Computed values

HfCp(NMe2)3 adsorbed on Si(111), with one H on each top Si atom, molecular adsorption, coverage 0.87 nm⁻²; HSE06-D3//r2SCAN+rVV10 (remark: not checked against measurements); E_ads (negative for stable adsorption) -0.73 eV
Si2Cl6 on 2×1-reconstructed Si0.5Ge0.5(100) with both atoms of each dimer capped by one H, molecular adsorption, coverage 0.82 nm⁻²; HSE06-D3//r2SCAN+rVV10 (remark: not checked against measurements; one random arrangement of the alloy); E_ads (negative for stable adsorption) -0.73 eV
MoOI2 adsorbed on Mo(111); optB88-vdW//rev-vdW-DF2 (remark: the same calculation in rev-vdW-DF2 missed its lab check; a bond is so stretched that an adsorbate may be little more than its pieces); adsorption energy (negative values indicate binding) -7.16 eV; formation energy referenced to solid Mo and gas-phase HI, H2O and H2 -6.50 eV
HfCl4 adsorbed on Ge(100)-(2×1), with one H on each dimer atom, coverage 0.78 per nm², intact; rev-vdW-DF2//r2SCAN+rVV10 (remark: not checked against measurements); E_ads (negative for stable adsorption) -0.46 eV